First-principles data

crystal	symmetry	system	theory	remark	bulk modulus B [GPa]	experiment
monoclinic ScHOSe	#11	-	SevenNet-0 (machine-learned potential)	-	82	-
tetragonal Ta8Ru3Cd	#123	-	MACE-MPA-0 (machine-learned potential)	-	208	-
hexagonal Nb4Ni3	#191	lattice parameters set to Nb4Au3 values	PET-OMat-S (machine-learned potential)	-	93	-
cubic CoTiF6	#225	-	PBEsol	-	99	-
rhombohedral HgCdSTe	#160	-	optB88-vdW	-	41	-
tetragonal Cs2GeBr4	#139	-	PBEsol	-	18	-
GaAl2Bi3	P3m1	-	r2SCAN	-	44	-
orthorhombic Ta4VW	#51	-	PET-OMat-S (machine-learned potential)	-	195	-
tetragonal HfPd9Si2	#123	-	r2SCAN	-	192	-
BAl4P4As	R3m	-	PET-OMat-S (machine-learned potential)	-	85	-
Ni5PdIn2	I4/mmm	-	PBEsol	-	177	-
orthorhombic SnPbGe2	#26	-	MACE-MPA-0 (machine-learned potential)	-	39	-
LaPt2Zn2	I4/mmm	-	N12	-	112	-
CaGe4O9	C2	-	rigid-ion Morse (force field)	-	110	-
orthorhombic GaBPAs	#25	-	PBEsol	-	107	-
TiPd7	P-6m2	-	PBEsol	-	204	-
tetragonal PdCu2Ag	#123	-	LDA	-	181	-
monoclinic Sr2MnO3	#15	-	rigid-ion Morse (force field)	not the ground state	63	-
SnSiGe2	Pmm2	-	r2SCAN	-	66	-
orthorhombic Cd2PbO4	#55	-	SevenNet-l3i5 (machine-learned potential)	-	109	-
Co4Pt4Ni	I4/mmm	-	SevenNet-0 (machine-learned potential)	-	224	-
LiHg2AlSe4	I-4	-	r2SCAN	-	44	-
Cu2Zn3Ga3	R32	-	PET-OMAD-S (machine-learned potential)	-	90	-
rhombohedral BiScCl6	#148	-	HSE06	-	19	-
monoclinic MgV2Se4	#12	-	PET-OMat-S (machine-learned potential)	-	52	-
ZnBe4SeTe4	Imm2	-	PET-OMat-S (machine-learned potential)	-	56	-
triclinic Zn2Pb2SbPAs2	#1	-	PET-OMAD-S (machine-learned potential)	-	45	-
monoclinic ScAlO3	#11	-	MACE-MPA-0 (machine-learned potential)	-	141	ScAlO3 (orthorhombic perovskite, Pnma): bulk modulus 232 GPa (298 K)
tetragonal Nb2MoSi2	#127	-	HSE06	-	226	-
Ti2WCu6	P6/mmm	-	EAM (force field)	-	125	-
tetragonal KCrF2Cl2	#123	-	MACE-MPA-0 (machine-learned potential)	not the ground state	44	-
rhombohedral Lu2SnSe	#166	-	PBEsol	-	67	-